Relaxed structures from a DFT study of Cu on Ga's site at the Ga core of the Lomer edge dislocation in GaAs (F-43m)

They can include metastable forms and reference structures, such as a clean host or a free molecule. Learned potentials proposed many of the starting structures, and made any amorphous part.

The defect in the dipole's cell (As280CuGa279, charge -2), relaxed in r2SCAN:
560
Lattice="19.9079 -20.1493 -2.0116 19.9108 20.1493 1.9971 0 0 16.0337" pbc="T T T"
Ga 19.95 -18.002 -0.007
As 22.041 -16.566 -0.008
As 18.073 -16.51 -0.007
Ga 24.425 -12.281 -0.009
Ga 20.436 -12.244 -0.007
Ga 16.544 -12.136 -0.006
Ga 12.632 -11.974 -0.004
As 26.503 -10.879 -0.01
As 22.449 -10.809 -0.009
As 10.615 -10.671 -0.003
As 14.637 -10.673 -0.005
As 18.529 -10.749 -0.006
Ga 8.64 -6.668 -0.002
Ga 12.612 -6.658 -0.004
Ga 16.499 -6.539 -0.005
Ga 20.343 -6.454 -0.008
Ga 24.361 -6.458 -0.01
Ga 28.46 -6.377 -0.011
Ga 32.575 -6.382 -0.012
As 10.62 -5.357 -0.003
As 6.733 -5.218 -0.003
As 14.505 -5.204 -0.002
As 18.348 -5.008 -0.008
As 22.306 -5.019 -0.009
As 26.349 -4.973 -0.01
As 34.692 -4.978 -0.013
As 30.521 -4.856 -0.012
Ga 9.424 -1.228 -0.003
Ga 11.863 -1.192 -0.002
Ga 5.569 -0.813 -0.001
Cu 15.573 -0.807 -0.008
Ga 1.547 -0.74 0
Ga 19.614 -0.702 -0.009
Ga 23.707 -0.692 -0.009
Ga 37.327 -0.698 -0.014
Ga 27.806 -0.62 -0.011
Ga 33.241 -0.62 -0.012
As 16.117 -2.158 1.897
Ga 17.189 2.053 1.94
As 19.556 -19.405 1.997
Ga 18.29 -15.092 1.997
Ga 22.255 -15.14 1.996
As 20.326 -13.671 1.996
As 24.342 -13.737 1.995
As 16.475 -13.516 1.998
Ga 18.526 -9.35 1.998
Ga 22.446 -9.359 1.994
Ga 26.49 -9.389 1.994
Ga 30.519 -9.406 1.993
Ga 10.62 -9.325 2
Ga 14.629 -9.323 1.999
As 8.609 -8.013 2.001
As 12.625 -8.009 1.998
As 16.577 -7.923 1.996
As 20.467 -7.893 1.993
As 24.457 -7.923 1.993
As 28.506 -7.876 1.993
Ga 10.633 -4.018 1.998
Ga 6.858 -3.855 2.002
Ga 14.437 -3.825 2.004
Ga 18.096 -3.596 2.015
Ga 22.099 -3.58 1.993
Ga 26.207 -3.514 1.994
Ga 34.83 -3.52 1.991
Ga 30.516 -3.358 1.993
As 8.801 -2.506 2
As 12.455 -2.509 1.989
As 5.128 -2.209 2.002
As 20.022 -2.148 1.98
As 24.047 -2.118 1.992
As 36.995 -2.118 1.99
As 28.217 -2.024 1.992
As 32.83 -2.022 1.991
Ga 8.19 1.923 2
Ga 13.036 1.882 1.953
Ga 4.054 2.101 2.003
Ga 21.183 2.14 1.988
Ga 25.12 2.205 1.993
Ga 35.925 2.209 1.991
Ga 28.791 2.677 1.991
Ga 32.261 2.681 1.993
As 10.59 3.114 2.005
As 14.994 3.445 1.996
As 6.234 3.467 2.002
As 19.093 3.572 1.998
As 23.061 3.634 1.997
As 26.768 3.928 1.994
As 34.282 3.934 1.993
As 30.525 4.275 1.993
Ga 8.59 7.721 2.001
Ga 12.628 7.703 1.997
Ga 16.711 7.853 1.996
Ga 20.703 7.897 1.996
Ga 24.598 8.007 1.995
Ga 28.513 8.172 1.994
As 10.613 9.24 2
As 14.628 9.256 1.999
As 18.687 9.334 1.998
As 22.611 9.396 1.996
As 26.504 9.472 1.995
Ga 24.652 13.591 1.995
Ga 16.764 13.678 1.998
Ga 20.779 13.675 1.997
As 18.825 15.121 1.997
As 22.791 15.115 1.996
Ga 15.707 -0.891 3.948
Ga 19.951 -18.003 4.001
As 22.044 -16.566 4
As 18.074 -16.511 4.001
Ga 24.426 -12.282 3.999
Ga 20.437 -12.246 4.001
Ga 16.544 -12.137 4.003
Ga 12.631 -11.975 4.003
As 26.504 -10.88 3.999
As 18.53 -10.751 4.001
As 22.45 -10.81 3.998
As 10.615 -10.671 4.004
As 14.637 -10.675 4.002
Ga 8.641 -6.669 4.005
Ga 12.606 -6.668 4.005
Ga 16.499 -6.555 4.006
Ga 20.361 -6.474 4.002
Ga 24.366 -6.462 3.998
Ga 28.462 -6.379 3.998
Ga 32.578 -6.382 3.996
As 10.621 -5.357 4.002
As 6.733 -5.219 4.005
As 14.505 -5.219 4
As 18.362 -5.04 3.999
As 22.312 -5.023 3.995
As 26.352 -4.974 3.997
As 34.692 -4.977 3.995
As 30.523 -4.857 3.996
Ga 9.42 -1.229 4.002
Ga 11.858 -1.234 3.991
Ga 5.567 -0.816 4.006
Ga 1.547 -0.74 4.008
Ga 19.677 -0.748 3.985
Ga 23.717 -0.698 3.996
Ga 37.326 -0.698 3.994
Ga 27.809 -0.622 3.996
Ga 33.236 -0.622 3.995
As 7.758 0.533 4.003
As 13.511 0.524 3.978
As 3.681 0.694 4.008
As 17.549 0.684 3.985
As 21.58 0.739 3.996
As 25.617 0.816 3.998
As 35.432 0.819 3.995
As 29.281 1.34 3.997
As 31.77 1.342 3.996
Ga 10.599 4.63 4.002
Ga 6.398 4.911 4.006
Ga 14.833 4.888 3.987
Ga 18.886 4.998 3.994
Ga 22.847 5.051 3.999
Ga 26.679 5.304 3.997
Ga 34.372 5.308 3.997
Ga 30.526 5.577 3.996
As 8.571 6.221 4.008
As 12.647 6.202 4.003
As 16.794 6.404 4.002
As 20.811 6.477 4.003
As 24.664 6.629 4
As 28.516 6.836 3.998
As 32.534 6.838 3.996
Ga 14.64 10.746 4.002
Ga 18.689 10.779 4.002
Ga 22.616 10.791 4
Ga 26.519 10.819 4
As 16.677 12.217 4.003
As 20.673 12.25 4.001
As 24.567 12.22 3.999
As 12.629 12.269 4.004
Ga 22.992 16.529 4
Ga 19.017 16.554 4.002
As 21.098 18.002 4.001
As 19.556 -19.405 6.005
Ga 18.291 -15.093 6.005
Ga 22.257 -15.141 6.004
As 20.328 -13.672 6.004
As 24.345 -13.739 6.002
As 16.475 -13.518 6.006
Ga 18.529 -9.358 6.007
Ga 22.451 -9.367 6.004
Ga 26.491 -9.391 6.002
Ga 10.618 -9.329 6.01
Ga 14.626 -9.33 6.008
As 8.609 -8.013 6.01
As 12.623 -8.015 6.009
As 16.577 -7.933 6.007
As 20.473 -7.904 6.004
As 24.459 -7.926 6.002
As 28.507 -7.877 6.001
Ga 10.626 -4.024 6.006
Ga 6.857 -3.857 6.009
Ga 14.4 -3.864 6.006
Ga 18.16 -3.635 6.005
Ga 22.12 -3.595 6.001
Ga 26.212 -3.519 6.001
Ga 34.829 -3.521 6
Ga 30.518 -3.364 6
As 8.801 -2.504 6.007
As 12.451 -2.512 6.004
As 5.128 -2.21 6.011
As 16.125 -2.218 6.005
As 20.046 -2.149 6
As 24.053 -2.118 6.002
As 36.993 -2.118 5.999
As 28.218 -2.024 6.001
As 32.827 -2.024 6
Ga 8.195 1.913 6.008
Ga 13.075 1.879 5.987
Ga 4.058 2.099 6.012
Ga 17.186 2.075 5.99
Ga 21.189 2.138 6
Ga 25.124 2.204 6.003
Ga 35.925 2.207 5.999
Ga 28.791 2.679 6.001
Ga 32.259 2.68 6
As 10.616 3.102 6.005
As 6.242 3.465 6.01
As 15.001 3.459 6.002
As 19.097 3.578 6.002
As 23.064 3.635 6.004
As 26.768 3.93 6.002
As 34.281 3.932 6
As 30.525 4.276 6.001
Ga 8.591 7.72 6.011
Ga 12.63 7.705 6.006
Ga 16.711 7.855 6.005
Ga 20.704 7.899 6.005
Ga 24.598 8.007 6.004
Ga 28.513 8.172 6.002
As 10.614 9.239 6.009
As 14.629 9.258 6.007
As 18.688 9.335 6.007
As 22.612 9.398 6.005
As 26.504 9.472 6.004
Ga 24.652 13.59 6.003
Ga 16.764 13.678 6.007
Ga 20.779 13.675 6.005
As 18.825 15.121 6.006
As 22.791 15.115 6.004
Ga 19.951 -18.003 8.01
As 22.044 -16.566 8.008
As 18.074 -16.511 8.009
Ga 24.429 -12.285 8.007
Ga 20.438 -12.249 8.009
Ga 16.544 -12.14 8.011
Ga 12.63 -11.978 8.012
As 26.505 -10.882 8.005
As 18.531 -10.755 8.01
As 22.453 -10.815 8.007
As 10.614 -10.674 8.014
As 14.636 -10.678 8.012
Ga 8.64 -6.67 8.014
Ga 12.603 -6.671 8.013
Ga 16.499 -6.563 8.012
Ga 20.367 -6.48 8.008
Ga 24.37 -6.466 8.007
Ga 28.463 -6.38 8.006
Ga 32.579 -6.383 8.005
As 10.62 -5.356 8.014
As 6.734 -5.219 8.014
As 14.506 -5.223 8.014
As 18.362 -5.045 8.009
As 22.315 -5.026 8.008
As 26.353 -4.975 8.006
As 34.693 -4.977 8.004
As 30.523 -4.858 8.005
Ga 9.414 -1.234 8.013
Ga 11.851 -1.243 8.014
Ga 5.566 -0.817 8.016
Ga 15.694 -0.843 8.01
Ga 19.689 -0.752 8.009
Ga 1.546 -0.741 8.016
Ga 23.721 -0.7 8.008
Ga 37.325 -0.699 8.003
Ga 27.811 -0.622 8.006
Ga 33.234 -0.622 8.005
As 7.759 0.532 8.015
As 13.498 0.523 8.011
As 3.682 0.694 8.017
As 17.559 0.69 8.008
As 21.583 0.741 8.008
As 25.618 0.817 8.008
As 35.431 0.818 8.003
As 29.28 1.341 8.007
As 31.769 1.343 8.005
Ga 10.613 4.619 8.013
Ga 6.402 4.909 8.014
Ga 14.834 4.892 8.011
Ga 18.885 4.996 8.009
Ga 22.848 5.051 8.009
Ga 26.679 5.304 8.007
Ga 34.372 5.307 8.004
Ga 30.525 5.577 8.006
As 8.579 6.213 8.013
As 12.651 6.203 8.012
As 16.795 6.405 8.011
As 20.811 6.475 8.009
As 24.664 6.629 8.008
As 28.515 6.836 8.007
As 32.534 6.837 8.004
Ga 10.613 10.743 8.013
Ga 14.64 10.747 8.012
Ga 18.689 10.78 8.01
Ga 22.617 10.793 8.008
Ga 26.519 10.819 8.008
As 16.677 12.218 8.011
As 24.568 12.221 8.008
As 12.63 12.27 8.012
As 20.673 12.251 8.009
Ga 22.991 16.528 8.009
Ga 19.016 16.554 8.01
As 21.098 18.002 8.009
As 19.557 -19.405 10.014
Ga 18.291 -15.093 10.014
Ga 22.255 -15.141 10.013
As 20.327 -13.672 10.014
As 24.342 -13.737 10.012
As 16.475 -13.518 10.016
Ga 18.529 -9.358 10.014
Ga 22.452 -9.368 10.011
Ga 26.492 -9.392 10.01
Ga 10.618 -9.329 10.018
Ga 14.627 -9.33 10.015
As 8.609 -8.013 10.019
As 12.624 -8.014 10.018
As 16.577 -7.933 10.016
As 20.473 -7.904 10.012
As 24.46 -7.927 10.011
As 28.508 -7.878 10.009
Ga 10.626 -4.024 10.021
Ga 6.858 -3.856 10.019
Ga 14.4 -3.864 10.022
Ga 18.161 -3.635 10.013
Ga 22.12 -3.595 10.014
Ga 26.212 -3.519 10.012
Ga 34.829 -3.521 10.009
Ga 30.518 -3.364 10.01
As 8.801 -2.504 10.02
As 12.451 -2.512 10.023
As 5.129 -2.21 10.021
As 16.125 -2.218 10.016
As 20.046 -2.149 10.018
As 24.054 -2.118 10.014
As 36.993 -2.118 10.007
As 28.218 -2.023 10.011
As 32.828 -2.024 10.01
Ga 8.195 1.913 10.022
Ga 13.076 1.88 10.036
Ga 4.058 2.099 10.021
Ga 17.187 2.076 10.027
Ga 21.189 2.138 10.017
Ga 25.124 2.204 10.014
Ga 35.925 2.207 10.007
Ga 28.791 2.679 10.012
Ga 32.259 2.68 10.01
As 10.616 3.102 10.021
As 6.242 3.466 10.019
As 15.001 3.46 10.019
As 19.098 3.579 10.016
As 23.064 3.635 10.014
As 26.769 3.93 10.012
As 34.281 3.932 10.009
As 30.525 4.276 10.01
Ga 8.592 7.719 10.016
Ga 12.631 7.704 10.019
Ga 16.711 7.855 10.017
Ga 20.704 7.899 10.012
Ga 24.598 8.007 10.013
Ga 28.511 8.17 10.012
As 10.615 9.239 10.016
As 14.629 9.258 10.016
As 18.688 9.335 10.014
As 22.612 9.398 10.011
As 26.504 9.472 10.012
Ga 24.652 13.59 10.012
Ga 16.765 13.677 10.016
Ga 20.779 13.675 10.014
As 18.825 15.121 10.014
As 22.791 15.115 10.013
Ga 19.95 -18.002 12.018
As 22.041 -16.566 12.017
As 18.074 -16.511 12.018
Ga 24.426 -12.282 12.016
Ga 20.437 -12.246 12.018
Ga 16.543 -12.137 12.02
Ga 12.631 -11.975 12.021
As 26.503 -10.88 12.015
As 18.53 -10.751 12.02
As 22.45 -10.81 12.018
As 10.615 -10.671 12.023
As 14.637 -10.675 12.021
Ga 8.641 -6.668 12.024
Ga 12.607 -6.666 12.022
Ga 16.498 -6.555 12.018
Ga 20.363 -6.475 12.014
Ga 24.367 -6.463 12.015
Ga 28.462 -6.379 12.014
Ga 32.578 -6.383 12.013
As 10.621 -5.356 12.026
As 6.733 -5.22 12.023
As 14.506 -5.216 12.03
As 18.363 -5.041 12.018
As 22.313 -5.024 12.021
As 26.352 -4.975 12.016
As 34.693 -4.978 12.013
As 30.523 -4.858 12.014
Ga 9.421 -1.229 12.025
Ga 11.858 -1.234 12.036
Ga 5.567 -0.815 12.025
Ga 1.547 -0.74 12.025
Ga 19.678 -0.747 12.032
Ga 23.717 -0.698 12.02
Ga 37.326 -0.698 12.012
Ga 27.809 -0.622 12.017
Ga 33.236 -0.621 12.014
As 7.758 0.533 12.027
As 13.512 0.524 12.046
As 3.682 0.695 12.025
As 17.55 0.685 12.031
As 21.581 0.74 12.021
As 25.617 0.817 12.018
As 35.432 0.819 12.011
As 29.281 1.34 12.017
As 31.77 1.343 12.014
Ga 10.599 4.63 12.025
Ga 6.398 4.91 12.024
Ga 14.834 4.888 12.034
Ga 18.887 4.999 12.025
Ga 22.847 5.052 12.019
Ga 26.679 5.303 12.018
Ga 34.372 5.308 12.013
Ga 30.525 5.576 12.016
As 8.572 6.22 12.02
As 12.648 6.202 12.022
As 16.794 6.405 12.019
As 20.812 6.478 12.015
As 24.664 6.629 12.016
As 28.515 6.836 12.016
As 32.534 6.837 12.014
Ga 10.613 10.742 12.021
Ga 14.641 10.745 12.021
Ga 18.689 10.779 12.019
Ga 22.615 10.79 12.017
Ga 26.519 10.819 12.016
As 16.677 12.216 12.02
As 20.673 12.25 12.018
As 24.567 12.219 12.016
As 12.63 12.269 12.02
Ga 22.991 16.529 12.018
Ga 19.016 16.554 12.019
As 21.098 18.002 12.018
Ga 15.709 -0.889 12.072
As 19.557 -19.405 14.022
Ga 18.29 -15.092 14.022
Ga 22.254 -15.14 14.021
As 20.326 -13.671 14.022
As 24.34 -13.736 14.021
As 16.475 -13.517 14.024
Ga 18.526 -9.35 14.023
Ga 22.446 -9.36 14.022
Ga 26.49 -9.389 14.019
Ga 30.519 -9.406 14.018
Ga 10.621 -9.325 14.027
Ga 14.63 -9.323 14.025
As 8.609 -8.013 14.027
As 12.626 -8.009 14.027
As 16.577 -7.923 14.027
As 20.467 -7.893 14.025
As 24.457 -7.924 14.021
As 28.506 -7.876 14.019
Ga 10.634 -4.017 14.03
Ga 6.859 -3.855 14.026
Ga 14.438 -3.822 14.029
Ga 18.098 -3.598 14.001
Ga 22.1 -3.58 14.022
Ga 26.207 -3.515 14.019
Ga 34.83 -3.52 14.017
Ga 30.517 -3.358 14.018
As 8.802 -2.505 14.026
As 12.455 -2.508 14.039
As 5.129 -2.209 14.029
As 20.023 -2.148 14.037
As 24.047 -2.118 14.024
As 36.995 -2.119 14.016
As 28.217 -2.024 14.02
As 32.831 -2.022 14.018
Ga 8.191 1.924 14.03
Ga 4.055 2.101 14.03
Ga 21.184 2.141 14.029
Ga 25.121 2.205 14.024
Ga 35.925 2.209 14.015
Ga 28.792 2.677 14.024
Ga 32.261 2.681 14.018
As 10.592 3.113 14.022
As 14.996 3.446 14.026
As 6.234 3.467 14.028
As 19.096 3.576 14.02
As 23.062 3.635 14.021
As 26.769 3.928 14.021
As 34.282 3.934 14.017
As 30.525 4.275 14.019
Ga 8.59 7.721 14.026
Ga 12.628 7.703 14.027
Ga 16.711 7.852 14.026
Ga 20.703 7.897 14.022
Ga 24.598 8.007 14.021
Ga 28.512 8.172 14.02
As 10.614 9.239 14.025
As 14.628 9.256 14.025
As 18.688 9.334 14.023
As 22.611 9.396 14.021
As 26.504 9.471 14.02
Ga 24.651 13.589 14.02
Ga 16.765 13.677 14.024
Ga 20.779 13.674 14.022
As 18.825 15.121 14.023
As 22.791 15.114 14.022
As 16.122 -2.157 14.122
Ga 13.04 1.882 14.072
Ga 17.194 2.056 14.076
As 7.756 0.534 16.032
As 13.536 0.531 16.03
As 17.446 0.603 16.023
As 3.681 0.694 16.033
As 21.566 0.73 16.025
As 25.611 0.814 16.025
As 35.434 0.82 16.02
As 29.284 1.335 16.024
As 31.777 1.345 16.022
Ga 10.594 4.628 16.029
Ga 6.396 4.912 16.032
Ga 14.832 4.882 16.028
Ga 18.888 4.991 16.027
Ga 22.847 5.051 16.026
Ga 26.679 5.303 16.024
Ga 34.372 5.308 16.022
Ga 30.526 5.577 16.023
As 8.569 6.222 16.03
As 12.646 6.2 16.029
As 16.794 6.4 16.028
As 20.811 6.475 16.026
As 24.664 6.629 16.025
As 28.516 6.836 16.024
As 32.534 6.838 16.023
Ga 14.64 10.746 16.028
Ga 18.689 10.778 16.027
Ga 22.616 10.79 16.025
Ga 26.519 10.819 16.025
As 16.677 12.216 16.028
As 20.673 12.25 16.026
As 24.567 12.219 16.025
As 12.629 12.269 16.029
Ga 22.992 16.529 16.026
Ga 19.017 16.554 16.027
As 21.098 18.002 16.026
